DFT results

1. AlGaN2 in R3m, +1.6% isotropic strain within the (0001) plane: DFT (PBEsol) second-order elastic constant C13 74.31 GPa, second-order elastic constant C33 384.3 GPa, second-order elastic constant C44 97.42 GPa, energy relative to the unstrained structure 7.580 meV/atom, half-trace of the in-plane stress tensor (compression negative) 7.048 GPa, VRH Poisson's ratio 0.240